Computed values

With PET-MAD-S 1.6 (machine-learned potential), we obtain for LaOs2GaCuC (P4mm) a ΔE_mix vs. P4/mmm LaOs₂Ga₂C and P4/mmm LaOs₂Cu₂C of -51.22 meV/atom.
Calculations on tetragonal CuGa₃Os₄La₂C₂ (I4mm, #107) with r2SCAN+SOC (remark: doubtful: it includes the strain energy of another functional's geometry) yield a ΔE_mix vs. P4/mmm LaOs₂Ga₂C and P4/mmm LaOs₂Cu₂C of -55.74 meV/atom.